First-principles data

Compound	Space group	System	Theory	Result
WRu3	P63/mmc	using the TaRu3 cell parameters	HSE06	density of states within about 0.2 eV of the Fermi level 0.924 states/eV per atom
V2Ru3Cu	P4/mmm	-	OFR2	density of states within about 0.2 eV of the Fermi level 0.438 states/eV per atom
Sc3Sb2S	Immm	-	optB88-vdW	density of states within about 0.2 eV of the Fermi level 0.401 states/eV per atom
LaYAgZn	F-43m	-	AM05	density of states within about 0.2 eV of the Fermi level 1.083 states/eV per atom; mean Fermi velocity 3.001 10⁵ m/s
BaSrAuGa	R3m	using the BaSrIrGa cell parameters	LDA	density of states within about 0.2 eV of the Fermi level 0.891 states/eV per atom; mean Fermi velocity 2.863 10⁵ m/s
Au7Cu	Fm-3m	-	PBEsol	density of states within about 0.2 eV of the Fermi level 0.308 states/eV per atom
Ti4TaPd3	P4/mmm	-	PBEsol	density of states within about 0.2 eV of the Fermi level 1.153 states/eV per atom; shear modulus (Hill average) 46.09 GPa; Young's modulus (Hill average) 126.7 GPa; elastic constant C11 243.4 GPa; elastic constant C12 86.44 GPa; elastic constant C13 164.3 GPa
MnFe2Ge	Fm-3m	-	WC	density of states within about 0.2 eV of the Fermi level 1.012 states/eV per atom; mean Fermi velocity 1.394 10⁵ m/s; spin polarisation near the Fermi level 94.35 %; largest spin moment on one atom 2.430 μB
LaYPtCu	Amm2	-	HSEsol	density of states within about 0.2 eV of the Fermi level 0.599 states/eV per atom; mean Fermi velocity 4.685 10⁵ m/s
Sc4AgZn	P4/mmm	-	rMS-RPBEl	density of states within about 0.2 eV of the Fermi level 1.490 states/eV per atom
Sc2Pd3In2	R-3m	-	optB88-vdW	density of states within about 0.2 eV of the Fermi level 0.441 states/eV per atom
ordered Ba0.5Sr0.5CuSi	P-3m1	-	PBEsol+D3	density of states within about 0.2 eV of the Fermi level 0.667 states/eV per atom
CaNiAgSi2	I-4m2	-	HSE06	density of states within about 0.2 eV of the Fermi level 0.373 states/eV per atom; shear modulus (Hill average) 43.48 GPa; Young's modulus (Hill average) 113.7 GPa; elastic constant C11 156.5 GPa; elastic constant C12 46.52 GPa; elastic constant C13 80.38 GPa
Nb2TaRh	P4/mmm	-	WC	density of states within about 0.2 eV of the Fermi level 0.930 states/eV per atom; mean Fermi velocity 3.654 10⁵ m/s
Hf2Mn3Ga	R-3m	+1% equibiaxial strain in (0001)	mBEEF	density of states within about 0.2 eV of the Fermi level 0.841 states/eV per atom; energy relative to the unstrained cell 3.184 meV/atom; mean in-plane stress, positive in tension 4.082 GPa
Si2CGe	P3m1	+2.4% equibiaxial strain in (0001), other strain components zero	r2SCAN	density of states within about 0.2 eV of the Fermi level 0.152 states/eV per atom; mean Fermi velocity 4.017 10⁵ m/s; Drude plasma energy (mean over directions) 1.989 eV; Drude plasma energy (in the basal plane) 2.212 eV; Drude plasma energy (along c) 1.440 eV; resistivity times mean free path, ρλ (mean over directions) 53.58 10⁻¹⁶ Ω m²